Computed values

We ran r²SCAN on orthorhombic Mg2CoGa3 [No. 63] and found that its avg. Bader vol. (Mg) is 6.2 Å³, its avg. Bader vol. (Co) is 17.8 Å³ and its avg. Bader vol. (Ga) is 21.2 Å³. When orthorhombic VIr2Pt [No. 40] is calculated with r²SCAN, the avg. Bader vol. (V) is 8.5 Å³, the avg. Bader vol. (Ir) is 15.8 Å³ and the avg. Bader vol. (Pt) is 16.0 Å³. We ran r²SCAN on cubic K4NaZn3F12 [No. 229] and found that its avg. Bader vol. (K) is 18.1 Å³, its avg. Bader vol. (Na) is 7.2 Å³, its avg. Bader vol. (Zn) is 7.9 Å³ and its avg. Bader vol. (F) is 14.0 Å³. When rhombohedral Ti4C2ON [No. 166] is calculated with r²SCAN, the avg. Bader vol. (Ti) is 7.9 Å³, the avg. Bader vol. (C) is 12.2 Å³, the avg. Bader vol. (O) is 11.4 Å³ and the avg. Bader vol. (N) is 11.6 Å³. We ran r²SCAN on tetragonal Mg5Ag [No. 123] and found that its avg. Bader vol. (Mg) is 18.0 Å³ and its avg. Bader vol. (Ag) is 36.0 Å³. We ran r²SCAN+U on monoclinic Cs2Ac2PuO6 [No. 12] and found that its avg. Bader vol. (Cs) is 35.7 Å³, its avg. Bader vol. (Ac) is 23.4 Å³, its avg. Bader vol. (Pu) is 17.1 Å³ and its avg. Bader vol. (O) is 18.1 Å³. When monoclinic Ca4Mn4O11 [No. 4] is calculated with r²SCAN+U, the avg. Bader vol. (Ca) is 11.3 Å³, the avg. Bader vol. (Mn) is 8.1 Å³ and the avg. Bader vol. (O) is 12.2 Å³. We ran r²SCAN on tetragonal Mg2MoRh5B2 [No. 127] and found that its avg. Bader vol. (Mg) is 5.4 Å³, its avg. Bader vol. (Mo) is 14.1 Å³, its avg. Bader vol. (Rh) is 18.4 Å³ and its avg. Bader vol. (B) is 7.3 Å³. We ran r²SCAN on orthorhombic AgAu4Ge [No. 38] and found that its avg. Bader vol. (Ag) is 15.6 Å³, its avg. Bader vol. (Au) is 18.7 Å³ and its avg. Bader vol. (Ge) is 15.5 Å³. We ran r²SCAN on tetragonal Ni5Zn4 [No. 139] and found that its avg. Bader vol. (Ni) is 11.6 Å³ and its avg. Bader vol. (Zn) is 11.6 Å³. We ran r²SCAN+rVV10 on CsPaSb2 [R-3m] and found that its avg. Bader vol. (Cs) is 41.2 Å³, its avg. Bader vol. (Pa) is 24.4 Å³ and its avg. Bader vol. (Sb) is 45.9 Å³. When AgVS2 [P-6m2] is calculated with r²SCAN, the avg. Bader vol. (Ag) is 21.2 Å³, the avg. Bader vol. (V) is 9.2 Å³ and the avg. Bader vol. (S) is 19.7 Å³. We ran r²SCAN on monoclinic Ba2Ca3Ag2 [No. 12] and found that its avg. Bader vol. (Ba) is 40.0 Å³, its avg. Bader vol. (Ca) is 28.0 Å³ and its avg. Bader vol. (Ag) is 53.9 Å³. When orthorhombic Nb3Rh4Pd [No. 51] is calculated with r²SCAN, the avg. Bader vol. (Nb) is 13.2 Å³, the avg. Bader vol. (Rh) is 16.6 Å³ and the avg. Bader vol. (Pd) is 15.5 Å³. When orthorhombic strontium chlorate [No. 43] is calculated with r²SCAN, the avg. Bader vol. (Sr) is 16.8 Å³, the avg. Bader vol. (Cl) is 12.2 Å³ and the avg. Bader vol. (O) is 15.7 Å³. When tetragonal CaCu2O2 [No. 141] is calculated with r²SCAN, the avg. Bader vol. (Ca) is 12.1 Å³, the avg. Bader vol. (Cu) is 13.7 Å³ and the avg. Bader vol. (O) is 12.9 Å³. We ran r²SCAN on SrAg2Zn2 [I4/mmm] and found that its avg. Bader vol. (Sr) is 19.9 Å³, its avg. Bader vol. (Ag) is 24.5 Å³ and its avg. Bader vol. (Zn) is 19.6 Å³. When W2Fe3Ir4 [C2/m] is calculated with r²SCAN, the avg. Bader vol. (W) is 13.3 Å³, the avg. Bader vol. (Fe) is 10.2 Å³ and the avg. Bader vol. (Ir) is 16.9 Å³. When cubic Sc2PtAg [No. 225] is calculated with r²SCAN, the avg. Bader vol. (Sc) is 10.9 Å³, the avg. Bader vol. (Pt) is 29.5 Å³ and the avg. Bader vol. (Ag) is 23.0 Å³. We ran r²SCAN+rVV10 on tetragonal RbPb2Br5 [No. 140] and found that its avg. Bader vol. (Rb) is 27.3 Å³, its avg. Bader vol. (Pb) is 24.0 Å³ and its avg. Bader vol. (Br) is 35.7 Å³. We ran r²SCAN+rVV10 on tetragonal Rb5O2Cl [No. 140] and found that its avg. Bader vol. (Rb) is 26.7 Å³, its avg. Bader vol. (O) is 20.1 Å³ and its avg. Bader vol. (Cl) is 36.7 Å³. When hexagonal LaMg3P3 [No. 194] is calculated with r²SCAN, the avg. Bader vol. (La) is 21.9 Å³, the avg. Bader vol. (Mg) is 6.9 Å³ and the avg. Bader vol. (P) is 40.8 Å³. When rhombohedral YPtAl4Ge2 [No. 166] is calculated with r²SCAN, the avg. Bader vol. (Y) is 16.4 Å³, the avg. Bader vol. (Pt) is 39.7 Å³, the avg. Bader vol. (Al) is 7.6 Å³ and the avg. Bader vol. (Ge) is 34.5 Å³. We ran r²SCAN on orthorhombic Ti6MoIr5 [No. 65] and found that its avg. Bader vol. (Ti) is 9.0 Å³, its avg. Bader vol. (Mo) is 17.8 Å³ and its avg. Bader vol. (Ir) is 21.4 Å³. When trigonal Ra3Co2H12 [No. 164] is calculated with r²SCAN, the avg. Bader vol. (Ra) is 30.7 Å³, the avg. Bader vol. (Co) is 11.4 Å³ and the avg. Bader vol. (H) is 9.6 Å³. When orthorhombic YTiFe10 [No. 47] is calculated with r²SCAN, the avg. Bader vol. (Y) is 14.7 Å³, the avg. Bader vol. (Ti) is 12.0 Å³ and the avg. Bader vol. (Fe) is 14.3 Å³. When Sr2SiTe2Se2 [P21/m] is calculated with r²SCAN+rVV10, the avg. Bader vol. (Sr) is 20.1 Å³, the avg. Bader vol. (Si) is 11.3 Å³, the avg. Bader vol. (Te) is 45.8 Å³ and the avg. Bader vol. (Se) is 34.3 Å³. When hexagonal Mg3PtAl3Si2 [No. 189] is calculated with r²SCAN, the avg. Bader vol. (Mg) is 6.1 Å³, the avg. Bader vol. (Pt) is 39.1 Å³, the avg. Bader vol. (Al) is 8.6 Å³ and the avg. Bader vol. (Si) is 35.5 Å³. We ran r²SCAN+rVV10 on β′-arsenic telluride [No. 11] and found that its avg. Bader vol. (As) is 20.7 Å³ and its avg. Bader vol. (Te) is 33.9 Å³. When monoclinic CuTeBr [No. 14] is calculated with r²SCAN+rVV10, the avg. Bader vol. (Cu) is 13.4 Å³, the avg. Bader vol. (Te) is 32.6 Å³ and the avg. Bader vol. (Br) is 34.1 Å³. We ran r²SCAN+rVV10 on Ba4Pd [C2/c] and found that its avg. Bader vol. (Ba) is 55.6 Å³ and its avg. Bader vol. (Pd) is 45.0 Å³. When Cs4ZnP2 [R-3m] is calculated with r²SCAN+rVV10, the avg. Bader vol. (Cs) is 41.7 Å³, the avg. Bader vol. (Zn) is 23.3 Å³ and the avg. Bader vol. (P) is 45.4 Å³.